Calculated properties

We ran TASK on a vacant Si site with added H near the interface between amorphous SiO2 and the amorphous InGaZnO4 beneath it (z = 1.8 Å into amorphous SiO2, with z = 0 at interface 1) (remark: one site in one model; one charge is only metastable; the passivant doesn't stay bonded at the defect; includes a wider rearrangement of the stack; its depth differs with its charge; a broken-symmetry spin state; the same calculation in HSE06 missed its lab check) and found that its transition level above valence band of amorphous InGaZnO4 (+3/+2) is -0.65 eV. We ran TASK on near-interface C_O plus F in an a-HfO2/a-InGaZnO4 stack (z = 3.1 Å into amorphous InGaZnO4, with z = 0 at interface 1) (remark: one site in one model; one charge is only metastable; includes a wider rearrangement of the stack; an unsure charge correction; the same calculation in HSE06 missed its lab check) and found that its transition level above valence band of amorphous InGaZnO4 (+5/+3) is 2.92 eV.